When CdMnTe2 (cadmium manganese telluride) (space group Pmmm, no. 47) is calculated with PBEsol (remark: doubtful), the DOS within ~0.4 eV of EF is 0.233 states/eV per atom.
We ran optB88-vdW on Mg14CdSb (magnesium cadmium antimonide) (space group P-6m2, no. 187) and found that its DOS within ~0.4 eV of EF is 0.397 states/eV per atom.
When AgS (silver sulfide) (space group I4_1/acd, no. 142) is calculated with PBEsol (remark: doubtful), the DOS within ~0.4 eV of EF is 0.406 states/eV per atom.
We ran TPSS on Ni3GeSi2 (space group Pm, no. 6) (+2% uniaxial strain along [001]) and found that its DOS within ~0.4 eV of EF is 0.308 states/eV per atom.